Calculated properties

Cd6ZnHgS6Te2 (P1) by hybrid DFT (HSE06) -> mean distance from Hg to its 4 nearest neighbours 2.652 Å
orthorhombic Bi2SSe2 (Pnma), (010) facet, d_slab = 6.1 Å by r²SCAN+D3(BJ)-ATM -> ionization potential 5.25 eV
T′-La-438, Ge(Ni) (site 1 of 2), 1 in every 6 substituted by DFT (r2SCAN) (remark: doubtful) -> spin polarisation near the Fermi level 6.56 %
tetragonal Au5Zn4Ge (P4/mmm), (110) facet, d_slab = 9.1 Å by optPBE-vdW (remark: doubtful) -> density of states within about 0.2 eV of the Fermi level 0.291 states/eV per atom
orthorhombic ordered Ga0.5Al0.5Sb (Pmn21), (100) facet, d_slab = 4.3 Å by hybrid DFT (HSE06) -> theoretical band gap 2.04 eV
orthorhombic CaYPt2 (Amm2), (110) facet, d_slab = 10.0 Å by optB88-vdW -> work function 3.04 eV
trigonal Au3Ag3In2 (P3m1), neutral Ag(In) (next to 3 Ag and 6 In), periodic cell with 32 atoms by optB88-vdW -> density of states within about 0.4 eV of the Fermi level 0.311 states/eV per atom
hexagonal Ca3PdGa3Sn2 (P-62m) by rMS-RPBEl -> density of states within about 0.4 eV of the Fermi level 0.388 states/eV per atom
Ta3TiVC5 (R3m), Hf substituting for Ta (site 3 of 3), 1 in 12 by TM (remark: doubtful: it includes the strain energy of another functional's geometry) -> substitution energy -0.75 eV
CsRbHCl (R3m), (11-20) surface, 4.5 Å film by hybrid DFT (HSE06) -> distance between the film's outermost nuclei 2.473 Å, shortest distance between two atoms 2.710 Å
tetragonal Nb2Se (P4/nmm), two-dimensional crystal, 2 ML by DFT (r2SCAN) -> work function 4.01 eV
RbNa2ReO4 (I-4) by revPBE0 -> theoretical band gap 3.88 eV